First-principles data

GGA-PBEsol run on bronze-phase titanium dioxide, +2.4% biaxial (010) strain at constant perpendicular cell length finished: strain energy = 16.75 meV/atom, ⟨σ_∥⟩ (tension positive) = 9.311 GPa
PET-MAD-S 1.6 (machine-learned potential) run on Pb4AuPd in I422, (001) in-plane biaxial strain of +2.4% finished: strain energy = 5.717 meV/atom, ⟨σ_∥⟩ (tension positive) = 1.559 GPa
GGA-PBE run on rorisite (CaFCl) in P4/nmm, (100) in-plane biaxial strain of +2.4% finished: strain energy = 4.769 meV/atom, ⟨σ_∥⟩ (tension positive) = 1.754 GPa
GGA-PBEsol run on ZnSiN2 in R3m, +1.2% biaxial strain in the (0001) plane finished: strain energy = 3.653 meV/atom, ⟨σ_∥⟩ (tension positive) = 4.724 GPa
GFN1-xTB (tight binding) run on NiCo2Si6 in I4/mmm, (110) in-plane biaxial strain of -0.8% finished: strain energy = 0.789 meV/atom, ⟨σ_∥⟩ (tension positive) = -1.055 GPa
MACE-MPA-0 (machine-learned potential) run on Co3Fe5B4 in Cm, -2.4% biaxial (010) strain at constant perpendicular cell length finished: strain energy = 19.46 meV/atom, ⟨σ_∥⟩ (tension positive) = -15.35 GPa
MACE-MPA-0 (machine-learned potential) run on NbNaSe2 in P63/mmc, (0001) in-plane biaxial strain of +2.4% finished: strain energy = 13.68 meV/atom, ⟨σ_∥⟩ (tension positive) = 4.211 GPa
PET-OMat-S (machine-learned potential) run on CoMnP in P-62m, (0001) in-plane biaxial strain of +2.4% finished: strain energy = 10.86 meV/atom, ⟨σ_∥⟩ (tension positive) = 6.504 GPa
GGA-PBEsol run on gallium nitride, +2.4% [1-100] uniaxial strain finished: strain energy = 5.681 meV/atom, uniaxial stress σ (positive in tension) = 6.867 GPa
r2SCAN meta-GGA run on ordered Hg0.5Zn0.5Se in P3m1, (10-10) in-plane biaxial strain of +1.6% finished: strain energy = 3.466 meV/atom, ⟨σ_∥⟩ (tension positive) = 1.396 GPa
MACE-MPA-0 (machine-learned potential) run on TaNb2TiC4 in P2/m, +3% [100] uniaxial strain finished: strain energy = 14.00 meV/atom, uniaxial stress σ (positive in tension) = 13.42 GPa
CHGNet 0.3.0+D3(BJ) (machine-learned potential) run on ZrHf3Si4S4 in I4mm, (100) in-plane biaxial strain of -0.8% finished: strain energy = 1.924 meV/atom, ⟨σ_∥⟩ (tension positive) = -2.229 GPa
GGA-PBEsol run on aluminum nitride, +2.4% uniaxial deformation along [11-20], cell otherwise fixed finished: strain energy = 6.768 meV/atom, uniaxial stress σ (positive in tension) = 8.649 GPa
PBE+D3 run on Si3C5 in P-43m, (001) in-plane biaxial strain of -2.25% finished: strain energy = 15.94 meV/atom, ⟨σ_∥⟩ (tension positive) = -12.80 GPa
PET-OMat-S (machine-learned potential) run on Ni2Pt2GeSi3 in Pm, +0.75% [100] uniaxial strain finished: strain energy = 0.257 meV/atom, uniaxial stress σ (positive in tension) = 0.796 GPa
LAK run on ordered Cd0.25Zn0.75O in P3m1, +1.5% biaxial (0001) strain at constant perpendicular cell length (remark: doubtful: it includes the strain energy of another functional's geometry) finished: strain energy = -12.00 meV/atom
PET-MAD-S 1.6 (machine-learned potential) run on Ni2BaPAs in I4mm, (001) in-plane biaxial strain of -0.5% finished: strain energy = 0.335 meV/atom, ⟨σ_∥⟩ (tension positive) = -0.552 GPa
PET-OMat-S+D3(BJ) (machine-learned potential) run on ordered Ga0.125Al0.875As in P-4m2, (001) in-plane biaxial strain of +2% finished: strain energy = 5.895 meV/atom, ⟨σ_∥⟩ (tension positive) = 2.035 GPa
MACE-MPA-0 (machine-learned potential) run on ordered Ge0.5Si0.5O2 in Pmn21, (001) in-plane biaxial strain of +1.6% finished: strain energy = 6.579 meV/atom, ⟨σ_∥⟩ (tension positive) = 7.338 GPa
MACE-MPA-0 (machine-learned potential) run on WTaSe4, nanosheet, uniaxially strained by +4.8% along a shortest lattice vector finished: strain energy = 18.62 meV/atom, uniaxial stress as force per unit width (positive for tension) = 3.756 N/m
PET-MAD-S 1.6 (machine-learned potential) run on Ti2SiGe in C2/m, +1% biaxial strain in the (001) plane finished: strain energy = 2.120 meV/atom, ⟨σ_∥⟩ (tension positive) = 2.156 GPa
GGA-PBE run on Ti2CaBaO6 in P4/mmm, +1.6% uniaxial deformation along [110], cell otherwise fixed finished: strain energy = 2.743 meV/atom, uniaxial stress σ (positive in tension) = 4.782 GPa
PET-OMat-S (machine-learned potential) run on Fe2Mn in Fmmm, (010) in-plane biaxial strain of -0.8% finished: strain energy = 1.473 meV/atom, ⟨σ_∥⟩ (tension positive) = -2.723 GPa
MACE-MPA-0 (machine-learned potential) run on LiBe2SiGe in P4/nmm, -1% biaxial strain in the (001) plane finished: strain energy = 1.048 meV/atom, ⟨σ_∥⟩ (tension positive) = -1.192 GPa